OH-terminated amorphous SiO2 (4.1 OH nm⁻²), reaction O-H* + MoO2Cl2 → O-MoO2Cl* + HCl at a full inhibitor layer of butanoic acid (bound by nPrCOOH + OH* → C4H7O2* + H2O; 3.4 per nm²), surface cell area 1.45 nm²
functional: rev-vdW-DF2//r2SCAN+rVV10
remark: not checked against measurements; an unconfirmed saddle; one patch of a glass that a learned potential made; the slab has a lower form
ETS − E(separated reactants): 1.01 eV
Ea from the adsorbed state: 1.64 eV

amorphous multicomponent oxide with In, Ga and Zn cations in a mole ratio of 10:1:1, In atom (bonded to 6 O at 2.12 to 2.44 Å), defect-free, melt-quenched sample 2
functional: HSE06 on r2SCAN geometries
remark: such values missed their lab check, which had only other elements; a learned potential made the glass
¹¹⁵In C_Q: 178 MHz

process CdF2(g) + e⁻ → CdF(g) + F⁺(g) + 2e⁻
functional: ωB97M-V//ωB97X-D3(BJ)
remark: not checked against measurements
0 K thermochemical limit for the reaction: 21.92 eV

two-atom system of uncharged Cl and Ir in free space, lowest state found, referenced to the free atoms
functional: scalar-relativistic MP2
remark: not checked against measurements; lacks spin-orbit coupling, which matters here
pair potential V(r) at r = 1 Å: 130.2 eV
pair potential V(r) at r = 1.1 Å: 79.00 eV
pair potential V(r) at r = 1.2 Å: 47.64 eV
pair potential V(r) at r = 1.3 Å: 28.06 eV
pair potential V(r) at r = 1.4 Å: 15.66 eV
pair potential V(r) at r = 1.5 Å: 7.818 eV

amorphous Si3N4 with 4.3 NH2 and 4.3 NH per nm², reaction [C5H7O2]* + HfCp2Me2 → Me* + [C5H7O2]Hf(C5H5)2Me (HfCp2Me2 = bis(cyclopentadienyl)dimethylhafnium) at a full inhibitor layer of acetylacetone (enol) (bound by Hacac + NH2* → C5H7O2* + NH3; 3.4 per nm²), 1.16 nm² cell, gas at 10 Pa
functional: transition-state theory on optB88-vdW//r2SCAN+rVV10
remark: not checked against measurements; from a constrained structure, not a true saddle; its edge-sharing tetrahedra may be unusually reactive; one patch of a glass that a learned potential made; the slab has a lower form; with estimated vibrations
Arrhenius activation energy for reaction from the adsorbed state (250 °C): 5.18 eV
log10 of the first-order rate constant for reaction of the adsorbed species, in s⁻¹, at 250 °C: -38.9
lg of the reactive collision probability at the surface at 250 °C: -49.0

BH3 on the hydroxylated (001) facet of anatase-phase TiO2 carrying 4.7 terminal OH groups per nm², coverage 0.78 per nm², reacted: split into BH (on O) and H2 (unbound), 2 B-H bonds opened and 1 H-H bond formed
functional: RPBE-D3//r2SCAN+rVV10
remark: not checked against measurements; electrons probably enter the slab's conduction band, so it's sensitive to the cell and method; the real surface's reconstruction is left out; counts from the monomer, though the vapour can be largely dimers; other products may be lower
reactive chemisorption energy, gas-phase reference (negative = exothermic): -1.35 eV

beta-gallia, complex formed by the oxygen vacancy and a magnesium dopant on a gallium site, charge -1, on the O site with 3 Ga at 1.84 to 1.94 Å and the Ga site with 6 O at 1.94 to 2.07 Å, atom: Ga with 3 O at 1.88 to 1.94 Å and 1 Ga at 2.50 Å, 1.6 Å from the defect
functional: r2SCAN
remark: the vacancy's electrons may be shared out unevenly
net Bader charge on Ga in the ground state: 1.29 e
change in Ga Bader charge relative to the perfect crystal: -0.62 e

F atom elimination from RhFCl upon gas-phase electron capture to leave the RhCl⁻ anion
functional: ωB97M-V//ωB97X-D3(BJ)
remark: not checked against measurements; spin-contaminated
0 K thermochemical limit for the reaction: 2.41 eV

otherwise H-covered Ge(001)-2×1, band of the antisymmetric Ge-H stretch of GeH3 bonded to Ge (2 modes per cell) at the reacting site before the step GeH3* → GeH* + H2(g) (at the two atoms of one dimer (Ge-GeH3 and Ge-H)), 2.6 nm² cell
functional: r2SCAN+rVV10
intensity-weighted band centre (harmonic): 2141 cm^-1
ν_anh (Morse estimate): 2063 cm^-1
harmonic band position after H → D exchange: 1527 cm^-1

ordered Hf0.5Zr0.5O2 (Pc), complex formed by the oxygen vacancy and a nitrogen dopant on an oxygen site, polar orthorhombic structure, (001) planes alternately Hf and Zr, total charge +3, occupying the O positions bonded to 2 Hf (d = 2.04–2.14 Å) plus 1 Zr (d = 2.17 Å) and to 2 Zr (d = 2.03–2.16 Å) plus 1 Hf (d = 2.13 Å)
functional: r2SCAN
net atomic charge from Bader analysis for one O atom 3.1 Å from the center of the defect: -1.35 e
net atomic charge from Bader analysis for one O atom 3.2 Å from the center of the defect: -1.35 e
avg. Bader charge (2 O sites, 3.3 Å from defect center): -1.34 e
net atomic charge from Bader analysis for one O atom 3.6 Å from the center of the defect: -1.33 e
net atomic charge from Bader analysis for one Zr atom 3.6 Å from the center of the defect: 2.64 e
net atomic charge from Bader analysis for one Zr atom 3.8 Å from the center of the defect: 2.64 e

a regular Si-Si bond with added 2 F near the interface of SiO2 on Si(001) (model 2), 1.9 Å into the Si from interface 1
functional: HSE06
remark: one site in one model; the defect moves or rebonds away from this site; not checked against measurements
binding energy of 2 F relative to free atoms (positive = bound), in charge state +1 before and after: 7.82 eV

gaseous V(iPr)Cl3, name: trichloro(isopropyl)vanadium
functional: ωB97M-V//ωB97X-D3(BJ)
vanadium 3d content of the orbital vacated by vertical electron removal: 77 %
chlorine 3p content of the orbital vacated by vertical electron removal: 19 %
r_rms of the orbital vacated on vertical ionisation: 1.3 Å